DFT results

| Compound | Case | Functional | Remark | Result |
|---|---|---|---|---|
| amorphous InGaZnO_x (In/Ga/Zn molar ratio 3/1/1) | In atom (bonded to 5 O; to 6 O without the defect; 2.63 Å from the defect) at an O vacancy (charge +2; the missing O was bonded to 3 In; nearest metals In at 2.6 Å, In at 2.6 Å, In at 2.7 Å, In at 3.1 Å and In at 3.5 Å) | LAK on r2SCAN geometries | such values missed their lab check, which had only other elements; a learned potential made the glass | ¹¹⁵In quadrupolar coupling constant C_Q 132 MHz |
| polar orthorhombic (Pca21) ZrO2 with Ti on 25% of the cation sites | stress-free, one quasi-random Zr24Ti8O64 cell | r2SCAN+rVV10 | - | ECN of Ti 5.3; mean bond length at Ti sites 1.963 Å; ECN of Zr 6.3; mean bond length at Zr sites 2.123 Å; ECN of O 3.0; mean bond length at O sites 2.076 Å |